Computed values

| formula | space group | theory | result |
|---|---|---|---|
| triclinic BaLa7Mg5Nb3O24 | No. 1 | hybrid DFT (HSE06) | computed E_gap 4.7 eV |
| monoclinic Ba6InN | No. 12 | r²SCAN+rVV10 | product of resistivity and electron mean free path along the least favourable axis 98.2 ×10⁻¹⁶ Ω m²; transport spin polarization 94 % |
| hexagonal Ca4CuRh2Zn | No. 187 | r²SCAN+rVV10 | shear modulus 11.7 GPa; elastic modulus (E) 31.3 GPa; Poisson's ratio 0.34; density ρ 3.76 g/cc; modulus of hydrostatic compression 25.8 GPa; universal anisotropy index (5G_V/GR + KV/KR − 6) 2.3 |
| tetragonal Au8Ca | No. 139 | DFT (r2SCAN) | volume 18 Å³/atom |